First-principles data

harmonic transition-state theory on r²SCAN+rVV10//rev-vdW-DF2 run on reaction CH₃CH₂I* → C₂H₅* + I* on Ru(0001) precovered with 1.3 hfac per nm², 1.59 nm² cell, hfac: hexafluoroacetylacetonate (remark: the same calculation in rev-vdW-DF2 missed its lab check on clean surfaces' barriers; any barrier to entering the layer is left out; further bonds break past the saddle) finished: log10 of the reactive sticking coefficient at 300 °C, neglecting site blocking by the layer = 0.0
harmonic transition-state theory on optB88-vdW//rev-vdW-DF2 run on *MoO₂Cl₂ → *MoOCl₂ + *O on Mo(321) predosed with silicon to 5.4 atoms nm⁻², slab cell with a surface area of 1.11 nm² (remark: the same calculation in rev-vdW-DF2 missed its lab check on clean surfaces' barriers; may be too fast, as any rise to the separated fragments isn't counted) finished: base-10 logarithm of the reactive sticking coefficient at 300 °C = 0.0
harmonic transition-state theory on optB88-vdW//rev-vdW-DF2 run on reaction Ir(MeCp)(chd)* → Ir(MeCp)* + chd* on Ir(211) precovered with 1.6 (MeCp) per nm², 1.82 nm² cell, chd: 1,3-cyclohexadiene (remark: the same calculation in rev-vdW-DF2 missed its lab check on clean surfaces' barriers; may be too fast, as any rise to the separated fragments isn't counted) finished: log10 of the reactive sticking coefficient at 300 °C, neglecting site blocking by the layer = 0.0